Calculated properties

MgZnO2 (space group P-421m), neutral O vacancy (next to 3 Mg and 1 Zn), 32-atom cell, from the pure elements; HSE06; E_form: 5.55 eV